Crystal & Symmetry & Method & Result \\
\hline
Ni2Sb3 & R-3c & r2SCAN & ε2 at 3 eV excluding the intraband (Drude) term 19; ε2 at 5 eV excluding the intraband (Drude) term 6.7 \\
YRhCu2 & I4/mmm & r2SCAN & ε2 at 3 eV excluding the intraband (Drude) term 15; ε2 at 5 eV excluding the intraband (Drude) term 11 \\
Ba3Cu2P4 & C2/m & r2SCAN & ε2 at 0.5 eV excluding the intraband (Drude) term 29; ε2 at 0.75 eV excluding the intraband (Drude) term 15; ε2 at 1 eV excluding the intraband (Drude) term 7.3; ε2 at 1.25 eV excluding the intraband (Drude) term 8.7; ε2 at 1.5 eV excluding the intraband (Drude) term 8.1; ε2 at 2 eV excluding the intraband (Drude) term 8.6 \\
MgCu2In2 & P-3m1 & r2SCAN & ε2 at 0.5 eV excluding the intraband (Drude) term 24; ε2 at 0.75 eV excluding the intraband (Drude) term 8.6; ε2 at 1 eV excluding the intraband (Drude) term 6.7; ε2 at 1.25 eV excluding the intraband (Drude) term 12; ε2 at 1.5 eV excluding the intraband (Drude) term 19; ε2 at 2 eV excluding the intraband (Drude) term 35 \\
La2MgPd3Zn4 & P-4m2 & r2SCAN & ε2 at 0.5 eV excluding the intraband (Drude) term 93; ε2 at 0.75 eV excluding the intraband (Drude) term 65; ε2 at 1 eV excluding the intraband (Drude) term 46; ε2 at 1.25 eV excluding the intraband (Drude) term 28; ε2 at 1.5 eV excluding the intraband (Drude) term 18; ε2 at 2 eV excluding the intraband (Drude) term 12 \\
Hf3Ti3CoTe2 & P-62m & r2SCAN & ε2 at 0.5 eV excluding the intraband (Drude) term 31; ε2 at 0.75 eV excluding the intraband (Drude) term 41; ε2 at 1 eV excluding the intraband (Drude) term 35; ε2 at 1.25 eV excluding the intraband (Drude) term 40; ε2 at 1.5 eV excluding the intraband (Drude) term 32; ε2 at 2 eV excluding the intraband (Drude) term 20 \\
Ca2Pd6Ge & P-3m1 & r2SCAN & ε2 at 0.5 eV excluding the intraband (Drude) term 30; ε2 at 0.75 eV excluding the intraband (Drude) term 41; ε2 at 1 eV excluding the intraband (Drude) term 33; ε2 at 1.25 eV excluding the intraband (Drude) term 17; ε2 at 1.5 eV excluding the intraband (Drude) term 15; ε2 at 2 eV excluding the intraband (Drude) term 18 \\
Mg3ZnBi & P2_1/m & r2SCAN & ε2 at 0.5 eV excluding the intraband (Drude) term 57; ε2 at 0.75 eV excluding the intraband (Drude) term 42; ε2 at 1 eV excluding the intraband (Drude) term 29; ε2 at 1.25 eV excluding the intraband (Drude) term 28; ε2 at 1.5 eV excluding the intraband (Drude) term 30; ε2 at 2 eV excluding the intraband (Drude) term 29 \\
SrLaGa & Pnma & r2SCAN & ε2 at 0.5 eV excluding the intraband (Drude) term 23; ε2 at 0.75 eV excluding the intraband (Drude) term 27; ε2 at 1 eV excluding the intraband (Drude) term 26; ε2 at 1.25 eV excluding the intraband (Drude) term 27; ε2 at 1.5 eV excluding the intraband (Drude) term 29; ε2 at 2 eV excluding the intraband (Drude) term 22 \\
BaPd2SnSb & P2_1/m & r2SCAN & ε2 at 3 eV excluding the intraband (Drude) term 5.4; ε2 at 5 eV excluding the intraband (Drude) term 7.1 \\
La3Au2Zn4 & C2/m & r2SCAN & ε2 at 3 eV excluding the intraband (Drude) term 6.4; ε2 at 5 eV excluding the intraband (Drude) term 7.5 \\
Sc2TaAl9 & P4/mmm & r2SCAN & ε2 at 0.5 eV excluding the intraband (Drude) term 61; ε2 at 0.75 eV excluding the intraband (Drude) term 42; ε2 at 1 eV excluding the intraband (Drude) term 33; ε2 at 1.25 eV excluding the intraband (Drude) term 27; ε2 at 1.5 eV excluding the intraband (Drude) term 23; ε2 at 2 eV excluding the intraband (Drude) term 18 \\
SrRhSi2 & P2_1/m & r2SCAN & ε2 at 3 eV excluding the intraband (Drude) term 11; ε2 at 5 eV excluding the intraband (Drude) term 7.1 \\
Zr4O & Cmce & r2SCAN & ε2 at 0.5 eV excluding the intraband (Drude) term 48; ε2 at 0.75 eV excluding the intraband (Drude) term 39; ε2 at 1 eV excluding the intraband (Drude) term 36; ε2 at 1.25 eV excluding the intraband (Drude) term 31; ε2 at 1.5 eV excluding the intraband (Drude) term 27; ε2 at 2 eV excluding the intraband (Drude) term 26 \\
Ca2Pt4Sn3 & Cmce & r2SCAN & ε2 at 0.5 eV excluding the intraband (Drude) term 95; ε2 at 0.75 eV excluding the intraband (Drude) term 53; ε2 at 1 eV excluding the intraband (Drude) term 37; ε2 at 1.25 eV excluding the intraband (Drude) term 25; ε2 at 1.5 eV excluding the intraband (Drude) term 18; ε2 at 2 eV excluding the intraband (Drude) term 12 \\
Ru3Si & P4/mmm & r2SCAN & ε2 at 0.5 eV excluding the intraband (Drude) term 70; ε2 at 0.75 eV excluding the intraband (Drude) term 60; ε2 at 1 eV excluding the intraband (Drude) term 61; ε2 at 1.25 eV excluding the intraband (Drude) term 54; ε2 at 1.5 eV excluding the intraband (Drude) term 46; ε2 at 2 eV excluding the intraband (Drude) term 25 \\
Hg2GaBr & P2_1/m & r²SCAN+rVV10 & ε2 at 3 eV excluding the intraband (Drude) term 14; ε2 at 5 eV excluding the intraband (Drude) term 5.0 \\
Ta14NbW & Cmmm & r2SCAN & ε2 at 0.5 eV excluding the intraband (Drude) term 77; ε2 at 0.75 eV excluding the intraband (Drude) term 21; ε2 at 1 eV excluding the intraband (Drude) term 11; ε2 at 1.25 eV excluding the intraband (Drude) term 8.5; ε2 at 1.5 eV excluding the intraband (Drude) term 7.7; ε2 at 2 eV excluding the intraband (Drude) term 7.9 \\
MgGa3Sn & Pmmn & r2SCAN & ε2 at 0.5 eV excluding the intraband (Drude) term 177; ε2 at 0.75 eV excluding the intraband (Drude) term 95; ε2 at 1 eV excluding the intraband (Drude) term 72; ε2 at 1.25 eV excluding the intraband (Drude) term 60; ε2 at 1.5 eV excluding the intraband (Drude) term 49; ε2 at 2 eV excluding the intraband (Drude) term 32 \\
Ca3InAl & Cmcm & r2SCAN & ε2 at 0.5 eV excluding the intraband (Drude) term 34; ε2 at 0.75 eV excluding the intraband (Drude) term 31; ε2 at 1 eV excluding the intraband (Drude) term 24; ε2 at 1.25 eV excluding the intraband (Drude) term 22; ε2 at 1.5 eV excluding the intraband (Drude) term 15; ε2 at 2 eV excluding the intraband (Drude) term 9.7 \\
WRu2Ir & Amm2 & r2SCAN & ε2 at 0.5 eV excluding the intraband (Drude) term 103; ε2 at 0.75 eV excluding the intraband (Drude) term 49; ε2 at 1 eV excluding the intraband (Drude) term 36; ε2 at 1.25 eV excluding the intraband (Drude) term 37; ε2 at 1.5 eV excluding the intraband (Drude) term 38; ε2 at 2 eV excluding the intraband (Drude) term 41 \\
MgHfPd4Zn2 & P4/mmm & r2SCAN & ε2 at 0.5 eV excluding the intraband (Drude) term 56; ε2 at 0.75 eV excluding the intraband (Drude) term 31; ε2 at 1 eV excluding the intraband (Drude) term 20; ε2 at 1.25 eV excluding the intraband (Drude) term 12; ε2 at 1.5 eV excluding the intraband (Drude) term 12; ε2 at 2 eV excluding the intraband (Drude) term 12 \\
HfPdGe & P-62m & r2SCAN & ε2 at 0.5 eV excluding the intraband (Drude) term 36; ε2 at 0.75 eV excluding the intraband (Drude) term 42; ε2 at 1 eV excluding the intraband (Drude) term 31; ε2 at 1.25 eV excluding the intraband (Drude) term 24; ε2 at 1.5 eV excluding the intraband (Drude) term 22; ε2 at 2 eV excluding the intraband (Drude) term 16 \\
PrCuIn & P-62m & r2SCAN & ε2 at 0.5 eV excluding the intraband (Drude) term 51; ε2 at 0.75 eV excluding the intraband (Drude) term 34; ε2 at 1 eV excluding the intraband (Drude) term 37; ε2 at 1.25 eV excluding the intraband (Drude) term 32; ε2 at 1.5 eV excluding the intraband (Drude) term 25; ε2 at 2 eV excluding the intraband (Drude) term 22 \\